Calculations on an isolated P⁰–Pt⁰ atom pair (lowest electronic state found, head-on collision, by centre-of-mass energy) with scalar-relativistic Hartree-Fock (remark: not checked against measurements) yield a turning-point distance for a collision energy of 300 eV of 0.823 Å, a turning-point distance for a collision energy of 1000 eV of 0.585 Å and a turning-point distance for a collision energy of 3000 eV of 0.4106 Å.
Calculations on an isolated Ag⁰–Sb⁰ atom pair (lowest electronic state found, head-on collision, by centre-of-mass energy) with scalar-relativistic PBE0 (remark: not checked against measurements) yield a turning-point distance for a collision energy of 1000 eV of 0.719 Å and a turning-point distance for a collision energy of 3000 eV of 0.520 Å.